DFT results

NbSrS₃ [Pm3̄m, no. 221] | PBEsol+DMFT | largest long-lived d-shell local moment in the paramagnetic state 0.093 μB | largest equal-time local magnetic moment of any d shell 1.704 μB | quasi-particle mass in units of the bare band mass 1.132
Ti2InGe [P4/mmm] | PBEsol+DMFT | largest long-lived d-shell local moment in the paramagnetic state 0.139 μB | largest equal-time local magnetic moment of any d shell 1.630 μB | quasi-particle mass in units of the bare band mass 1.213
HfFeRhTl [F-43m] | PBEsol+DMFT | largest long-lived d-shell local moment in the paramagnetic state 0.600 μB | largest equal-time local magnetic moment of any d shell 1.840 μB | quasi-particle mass in units of the bare band mass 1.832
TiTaAl [P63/mmc] | PBEsol+DMFT | largest long-lived d-shell local moment in the paramagnetic state 0.000 μB | largest equal-time local magnetic moment of any d shell 1.634 μB | quasi-particle mass in units of the bare band mass 1.076
AlPt₆Co [P4/mmm, no. 123] | PBEsol+DMFT | largest long-lived d-shell local moment in the paramagnetic state 1.697 μB | largest equal-time local magnetic moment of any d shell 1.932 μB
NbHf₂S₅Te [P3m1, no. 156] | PBEsol+DMFT | largest long-lived d-shell local moment in the paramagnetic state 0.278 μB | largest equal-time local magnetic moment of any d shell 1.698 μB | quasi-particle mass in units of the bare band mass 1.164
MoTa₂Se₄Te₂ [P3m1, no. 156] | PBEsol+DMFT | largest long-lived d-shell local moment in the paramagnetic state 0.082 μB | largest equal-time local magnetic moment of any d shell 1.777 μB | quasi-particle mass in units of the bare band mass 1.016
VZr₂S₄Se₂ [P3m1, no. 156] | PBEsol+DMFT | largest long-lived d-shell local moment in the paramagnetic state 0.694 μB | largest equal-time local magnetic moment of any d shell 1.904 μB | quasi-particle mass in units of the bare band mass 1.686